Calculated properties

Mg2Si in Fm-3m; r²SCAN; average linear TEC at T = 1000 K 15.3 ×10⁻⁶ K⁻¹
A15 AuZr3; r²SCAN; average linear TEC at T = 100 K 6.8 ×10⁻⁶ K⁻¹; average linear TEC at T = 200 K 8.4 ×10⁻⁶ K⁻¹; average linear TEC at T = 300 K 8.8 ×10⁻⁶ K⁻¹; average linear TEC at T = 400 K 9.0 ×10⁻⁶ K⁻¹; average linear TEC at T = 500 K 9.1 ×10⁻⁶ K⁻¹; average linear TEC at T = 700 K 9.2 ×10⁻⁶ K⁻¹
rhombohedral molybdenum diboride; r²SCAN; average linear TEC at T = 1000 K 7.2 ×10⁻⁶ K⁻¹; average linear TEC at T = 1300 K 7.3 ×10⁻⁶ K⁻¹
Pd4Se in P-421c; r²SCAN; average linear TEC at T = 1000 K 15.4 ×10⁻⁶ K⁻¹
TiZrBa2O6 in Fm-3m; r²SCAN; average linear TEC at T = 1000 K 12.7 ×10⁻⁶ K⁻¹; average linear TEC at T = 1300 K 12.8 ×10⁻⁶ K⁻¹
3R-molybdenum diselenide; r²SCAN+rVV10; average linear TEC at T = 1000 K 8.5 ×10⁻⁶ K⁻¹; average linear TEC at T = 1300 K 8.5 ×10⁻⁶ K⁻¹